SnSi3 (P-4m2), +2.25% uniaxial strain along [110], other dimensions held
functional: revPBE
remark: without LO-TO splitting
top zone-centre optical mode: 425 cm⁻¹